When silicon(IV) oxide in #62 is calculated with TPSS (remark: doubtful: it includes the strain energy of another functional's geometry), the energy relative to the anatase structure is -29.02 meV/atom.